Computed values

compound & system & method & remark & infrared intensity (per cell, field normal to the surface) [km/mol] \\
\hline
hydroxylated (101) face of α-cristobalite SiO2 with 4.9 OH nm⁻² present as single silanols & band of the rock of CH3 bonded to N (mixed with the antisymmetric N-C stretch of CH3 bonded to N; the 3rd highest in wavenumber of 3 such; 6 modes per cell) at the reacting site after the step La-O-H* + Hf(NMe2)4 → La-O-Hf(NMe2)3* + HNMe2 (earlier: LaCp3 binds at O-H and loses Cp as CpH, then H2O replaces the grafted group's Cp with OH, releasing CpH (twice)), lateral cell size 1.6 nm² & DFT-PBEsol & not checked against measurements; another conformer than in r2SCAN+rVV10; other bonds also changed, which the equation doesn't show; the product may have lower forms & 96 \\